Calculated properties

[vdW-DF2] defect chalcopyrite Ga2S4Zn: volume = 23 Å³ per atom
[vdW-DF3-opt2] Al in Fm-3m: bulk modulus = 77 GPa [experimental value: bulk modulus 70 GPa]